When Sc4Rh5Al (space group P4/mmm) is calculated with DFT (r2SCAN), the cell volume per atom is 16 Å^3/atom.